Calculated properties

| Compound | System | Theory | Remark | Result |
|---|---|---|---|---|
| Si(100)-(2×1), with one Cl on each dimer atom | etch step (*Ge)2SiCl2 + HCl(g) → (*Ge)SiCl3 + *GeH (HCl breaking the Si-Ge back bond; once the site has reacted with 1 Cl2; Ge in place of three of the site's Si neighbours), 1.18 nm² cell | ωB97M-V//r2SCAN+rVV10 | not checked against measurements; includes the strain of a crowded layer | adsorption energy before reaction (negative if bound) -0.17 eV; E(product) − E(separated reactants) -0.17 eV; reaction energy from the separated reactants to the product, at the best site found -1.00 eV |
| OH-terminated SiO2(101) (α-cristobalite, single silanols, 4.9 OH nm⁻²) | etch step (*O)3SiCl + HF(g) → (*O)3SiF + HCl(g) (HF replacing Cl), 1.63 nm² cell | HSE06-D3(BJ)//r2SCAN+rVV10 | not checked against measurements | reactant adsorption energy (negative if bound) -0.68 eV; energy of the separated products relative to the separated reactants -0.43 eV; energy change on forming the adsorbed products from the separated reactants -0.76 eV; desorption energy of the gas-phase product 0.34 eV |